Calculated properties

Task: estimate the r2SCAN+rVV10 with HSE06 band edges result for 1L-arsenene/1L-MgAl2Se4 (remark: this method failed a lab check: barrier for holes).
Answer: valence band lineup (MgAl2Se4 measured from arsenene) 0.319 eV

Q: What does r2SCAN+rVV10 with HSE06 band edges give for PtSe2 on ZrNI (remark: this method failed a lab check: barrier for holes)?
A: The valence band lineup (ZrNI measured from PtSe2) is 0.404 eV.

Q: What does r2SCAN+rVV10 with HSE06 band edges give for 1L-GaGeTe/1L-InSe (remark: this method failed a lab check: barrier for holes)?
A: The valence band lineup (InSe measured from GaGeTe) is -1.059 eV.

Q: What does r2SCAN+rVV10 with HSE06 band edges give for 1L-MgPSe3/1L-WSi2N4 (remark: this method failed a lab check: barrier for holes)?
A: The valence band lineup (WSi2N4 measured from MgPSe3) is 0.883 eV.